Compound & Space group & System & Functional & Result \\
\hline
orthorhombic Rb$_{2}$SnP$_{2}$ & Ibam & - & HSE06 hybrid DFT & theoretical least direct gap 2.27 eV; theoretical band gap with spin-orbit coupling 1.98 eV; density 3.40 g/cm³; energy above competing phases -4 meV/atom \\
C15 CaNi$_{2}$ & Fd-3m & - & r2SCAN, quasi-harmonic to first order & mean linear thermal expansion at 300 K by r2SCAN 14.8 10⁻⁶/K; mean linear thermal expansion from 300 to 1000 K by r2SCAN 15.4 10⁻⁶/K; mean Grüneisen parameter at 300 K by r2SCAN 1.63; thermal pressure coefficient at 300 K by r2SCAN 4.30 MPa/K \\
orthorhombic Sr$_{2}$NiGa & Amm2 & - & RPA on RPBE's orbitals, for r2SCAN's lowest face & surface energy by the RPA 0.42 J/m² \\
orthorhombic SrCaCd$_{4}$ & Imm2 & - & r2SCAN meta-GGA & bulk modulus 39 GPa \\
Y5AuTe4 (yttrium gold telluride) & I4/m & - & r2SCAN meta-GGA & net magnetic moment 0.00 μB per atom \\
cubic Ni$_{21}$Sb$_{2}$P$_{6}$ & Fm-3m & (111) surface, non-spin-polarized & r2SCAN meta-GGA & work function 4.83 eV \\
Tl3BSe3 & P21/m & - & the study of doping limits (r2SCAN, against HSE06's band edges) & n-type doping limit below the conduction-band bottom 0.56 eV \\
Hg2InBr & Cmcm & (010) surface & r2SCAN+rVV10 & surface energy 0.34 J/m² \\